DFT results

Calculations on Mo(CO)6 on hydroxylated wurtzite ZnO(0001) (5.6 bridging OH/nm²) (molecular adsorption, coverage 0.92 nm⁻²) with r2SCAN+rVV10 (remark: the slab has an unscreened polarization field; a bond of the surface opens) yield a shortest bond length between an O atom of the adsorbate and an Zn atom of the surface of 2.07 Å, a shortest bond length between an C atom of the adsorbate and an O atom of the surface of 1.28 Å, a largest change in Mo-C bond length on adsorption of 0.190 Å and a largest change in C-O bond length on adsorption of 0.158 Å.